Computed values

* orthorhombic ordered In0.25Sc0.75N in Pmm2, (001) plane strained biaxially by +3%, remaining dimensions unchanged: MACE-MPA-0+D3(BJ) (machine-learned potential) E_strained − E_unstrained 25.16 meV/atom, mean in-plane stress σ_∥ (positive = tensile) 9.219 GPa
* tetragonal Co2FeNi in P4/mmm, uniaxial [100] strain of +2%, laterally clamped: MEAM (force field) E_strained − E_unstrained 4.040 meV/atom, stress along the uniaxial loading direction (positive for tension) 5.665 GPa
* monoclinic GaInO3 in C2/m, -0.5% uniaxial strain parallel to [010]: PET-OMAD-S (machine-learned potential) E_strained − E_unstrained 0.208 meV/atom, stress along the uniaxial loading direction (positive for tension) -1.055 GPa
* orthorhombic AlInN3Sc in Imm2, -0.5% uniaxial strain parallel to [001]: SevenNet-l3i5 (machine-learned potential) E_strained − E_unstrained 0.247 meV/atom, stress along the uniaxial loading direction (positive for tension) -1.422 GPa
* monoclinic ordered MoS1.25Se0.75 in Pm, +0.8% biaxial strain parallel to (001): PET-MAD-S 1.6+D3(BJ) (machine-learned potential) E_strained − E_unstrained 1.806 meV/atom, mean in-plane stress σ_∥ (positive = tensile) 1.871 GPa
* wurtzite boron nitride, -0.75% biaxial strain parallel to (0001): PET-OMAD-S (machine-learned potential) E_strained − E_unstrained 2.172 meV/atom, mean in-plane stress σ_∥ (positive = tensile) -8.003 GPa
* trigonal Co7Pd3 in P3m1, +1% uniaxial strain parallel to [1-100]: MEAM (force field) E_strained − E_unstrained 0.845 meV/atom, stress along the uniaxial loading direction (positive for tension) 2.180 GPa
* BAlSb2 in P-4m2, -1.2% uniaxial strain along [110]: MACE-MPA-0 (machine-learned potential) E_strained − E_unstrained 0.452 meV/atom, stress along the uniaxial loading direction (positive for tension) -0.505 GPa
* ScCu2InO4 in C2/m, +3% biaxial strain in the (010) plane, other dimensions held: PBEsol+U E_strained − E_unstrained 25.05 meV/atom, mean in-plane stress σ_∥ (positive = tensile) 9.342 GPa
* rhombohedral ordered GaAl0.5In0.5O3 in R3, -2% biaxial strain parallel to (0001): PET-OMat-S (machine-learned potential) E_strained − E_unstrained 11.44 meV/atom, mean in-plane stress σ_∥ (positive = tensile) -8.854 GPa
* SnGeSe4 in P-3m1, +2% biaxial strain in the (0001) plane, other dimensions held: r2SCAN+D3(BJ) E_strained − E_unstrained 8.619 meV/atom, mean in-plane stress σ_∥ (positive = tensile) 2.767 GPa
* Li8WO6 in R-3, +3% biaxial strain in the (0001) plane: MACE-MPA-0 (machine-learned potential) E_strained − E_unstrained 10.07 meV/atom, mean in-plane stress σ_∥ (positive = tensile) 5.678 GPa
* hexagonal ordered W0.5Mo0.5Se2 in P-6m2, -3.6% biaxial strain parallel to (0001): rev-vdW-DF2 E_strained − E_unstrained 39.80 meV/atom, mean in-plane stress σ_∥ (positive = tensile) -9.043 GPa
* Al4PAs3 in Pmm2, +3% biaxial strain in the (001) plane: PET-MAD-S 1.6 (machine-learned potential) E_strained − E_unstrained 13.11 meV/atom, mean in-plane stress σ_∥ (positive = tensile) 3.081 GPa
* monoclinic GeN4Sn2 in P2_1/m, +2% uniaxial strain parallel to [001]: r2SCAN E_strained − E_unstrained 2.342 meV/atom, stress along the uniaxial loading direction (positive for tension) 2.595 GPa
* tetragonal perovskite barium titanate, -3% biaxial strain parallel to (100): rigid-ion Morse (force field) (remark: doubtful) E_strained − E_unstrained 16.65 meV/atom, mean in-plane stress σ_∥ (positive = tensile) -7.283 GPa
* orthorhombic ordered Zr0.5Ti0.5O2 in Cmmm, (100) plane strained biaxially by -2.4%, remaining dimensions unchanged: PBE E_strained − E_unstrained 25.34 meV/atom, mean in-plane stress σ_∥ (positive = tensile) -14.60 GPa
* indium phosphide (InP), +2.4% biaxial strain parallel to (110): vdW-DF-cx E_strained − E_unstrained 11.24 meV/atom, mean in-plane stress σ_∥ (positive = tensile) 2.822 GPa
* tetragonal ordered Sn0.1Si0.4Ge0.5 in I-4m2, +2% uniaxial strain parallel to [001]: PBEsol E_strained − E_unstrained 2.644 meV/atom, stress along the uniaxial loading direction (positive for tension) 1.976 GPa
* orthorhombic FeMnNiPt in Pmm2, -0.5% biaxial strain parallel to (001): MACE-MPA-0 (machine-learned potential) E_strained − E_unstrained 0.738 meV/atom, mean in-plane stress σ_∥ (positive = tensile) -1.797 GPa
* orthorhombic N5V4Zr in Immm, +1.2% uniaxial strain parallel to [100]: GFN1-xTB (tight binding) E_strained − E_unstrained 0.758 meV/atom, stress along the uniaxial loading direction (positive for tension) 3.403 GPa
* tetragonal Cu2O4Zn in I4_1/a, +0.5% biaxial strain parallel to (110): PBEsol E_strained − E_unstrained 0.258 meV/atom, mean in-plane stress σ_∥ (positive = tensile) 0.834 GPa
* Bi2MnFeO6 in R3, -1% biaxial strain in the (0001) plane: MACE-MPA-0 (machine-learned potential) E_strained − E_unstrained 3.426 meV/atom, mean in-plane stress σ_∥ (positive = tensile) -3.343 GPa
* hexagonal N3NbTaV in P-6, -3% biaxial strain parallel to (0001): PET-MAD-S 1.6 (machine-learned potential) E_strained − E_unstrained 38.09 meV/atom, mean in-plane stress σ_∥ (positive = tensile) -19.62 GPa
* orthorhombic ordered Ta0.5Nb0.5As in Imm2, (001) plane strained biaxially by +1%, remaining dimensions unchanged: PET-OMat-S (machine-learned potential) E_strained − E_unstrained 4.552 meV/atom, mean in-plane stress σ_∥ (positive = tensile) 4.013 GPa
* antifluorite sodium oxide, shear strain of +3% between the [001] and [110] directions: r2SCAN+D3(BJ) E_strained − E_unstrained 1.059 meV/atom, tangential stress 0.938 GPa
* tetragonal AuCuSn in I4/mmm, -3% biaxial strain parallel to (110): PET-MAD-S 1.6 (machine-learned potential) E_strained − E_unstrained 13.53 meV/atom, mean in-plane stress σ_∥ (positive = tensile) -4.072 GPa
* hexagonal Ag3Cu2In in P-6m2, +3% biaxial strain parallel to (0001): PW91 (remark: doubtful) E_strained − E_unstrained 14.16 meV/atom
* NaBaZrBiO6 in P4/nmm, -1.5% uniaxial strain along [110]: PBE E_strained − E_unstrained 2.815 meV/atom, stress along the uniaxial loading direction (positive for tension) -3.908 GPa
* cubic indium nitride (InN) in F-43m, +3% biaxial strain parallel to (111): GFN1-xTB (tight binding) E_strained − E_unstrained 12.25 meV/atom, mean in-plane stress σ_∥ (positive = tensile) 3.740 GPa
* monoclinic Pt3RuSi4Zr4 in Pm, +2% uniaxial strain parallel to [010]: SevenNet-0 (machine-learned potential) E_strained − E_unstrained 1.568 meV/atom, stress along the uniaxial loading direction (positive for tension) 1.534 GPa
* Ti4CN3 in Pmmm, +3% biaxial strain in the (001) plane: MACE-MPA-0 (machine-learned potential) E_strained − E_unstrained 30.61 meV/atom, mean in-plane stress σ_∥ (positive = tensile) 16.02 GPa